| compound | system | theory | result |
|---|---|---|---|
| gaseous SiCl2(OH)⁺ | singlet, cation of: dichloro(hydroxo)silicon | ωB97X-D3(BJ) | Hirshfeld charge on the Si atom 0.72 e; Hirshfeld charge on each Cl atom 0.13 e; Hirshfeld charge on the hydroxo ligand 0.03 e |
| gaseous SiMe2(SH)⁻ | singlet, anion of: dimethyl(sulfanyl)silicon | ωB97X-D3(BJ) | Hirshfeld charge on the Si atom -0.15 e; Hirshfeld charge on each methyl ligand -0.26 e; Hirshfeld charge on the sulfanyl ligand -0.32 e |
| gaseous Si(OtBu)⁺ | singlet, cation of: (tert-butoxo)silicon | ωB97X-D3(BJ) | Hirshfeld charge on the Si atom 0.79 e; Hirshfeld charge on the tert-butoxo ligand 0.21 e |
| gaseous SiH2I | name: iodosilyl radical | ωB97X-D3(BJ) | Hirshfeld charge on the Si atom 0.19 e; Hirshfeld charge on each H atom -0.06 e; Hirshfeld charge on the I atom -0.07 e; Hirshfeld spin population on the Si atom 0.75; Hirshfeld spin population on each H atom 0.05; Hirshfeld spin population on the I atom 0.14 |
| gaseous SiF(OMe)3⁺ | doublet, cation of: fluorotrimethoxysilane | ωB97X-D3(BJ) | Hirshfeld charge on the Si atom 0.67 e; Hirshfeld charge on the F atom -0.15 e; least positive Hirshfeld charge on one methoxo ligand 0.01 e; most positive Hirshfeld charge on one methoxo ligand 0.43 e; Hirshfeld spin population on the Si atom 0.01; Hirshfeld spin population on the F atom 0.00 |
| gaseous SiH(NEt2)⁺ | doublet, cation of: (diethylamido)hydridosilicon | ωB97X-D3(BJ) | Hirshfeld charge on the Si atom 0.63 e; Hirshfeld charge on the lone H on the central Si 0.02 e; Hirshfeld charge on the diethylamido ligand 0.35 e; Hirshfeld spin population on the Si atom 0.76; Hirshfeld spin population on the lone H on the central Si 0.13; Hirshfeld spin population on the diethylamido ligand 0.11 |
| gaseous SiEt4 | name: tetraethylsilane | ωB97X-D3(BJ) | Hirshfeld charge on the Si atom 0.37 e; Hirshfeld charge on each ethyl ligand -0.09 e |
| gaseous SiF2(SMe)⁻ | singlet, anion of: difluoro(methanethiolato)silicon | ωB97X-D3(BJ) | Hirshfeld charge on the Si atom -0.06 e; Hirshfeld charge on each F atom -0.29 e; Hirshfeld charge on the methanethiolato ligand -0.37 e |
| gaseous Si(OMe)2(OEt)⁻ | singlet, anion of: ethoxodimethoxosilicon | ωB97X-D3(BJ) | Hirshfeld charge on the Si atom 0.02 e; least positive Hirshfeld charge on one methoxo ligand -0.34 e; most positive Hirshfeld charge on one methoxo ligand -0.33 e; Hirshfeld charge on the ethoxo ligand -0.35 e |
| gaseous SiF2(SH)⁻ | singlet, anion of: difluoro(sulfanyl)silicon | ωB97X-D3(BJ) | Hirshfeld charge on the Si atom -0.06 e; Hirshfeld charge on each F atom -0.30 e; Hirshfeld charge on the sulfanyl ligand -0.35 e |
| gaseous SiCl3(OH) | name: trichloro(hydroxy)silane | ωB97X-D3(BJ) | Hirshfeld charge on the Si atom 0.40 e; least positive Hirshfeld charge on one Cl atom -0.11 e; most positive Hirshfeld charge on one Cl atom -0.08 e; Hirshfeld charge on the hydroxo ligand -0.11 e |
| gaseous SiCl2(AsH3) | name: (arsine)dichlorosilicon | ωB97X-D3(BJ) | Hirshfeld charge on the Si atom 0.11 e; Hirshfeld charge on each Cl atom -0.20 e; Hirshfeld charge on the arsine ligand 0.29 e |